Task: estimate the r2SCAN on HSE06 geometries result for an interstitial nitrogen atom in monoclinic zirconia (space group P21/c, monoclinic) (charge 0, spin 1/2, about C1 symmetry, nucleus: Zr with 7 O at 2.08 to 2.32 Å and 1 N at 2.22 Å, 2.22 Å from the atom with the most spin) (remark: this charge is never the stable one).
Answer: quadrupole coupling eQVzz/h of ⁹¹Zr 28.0 MHz and net spin on the atom (in its Voronoi cell) -0.011 electrons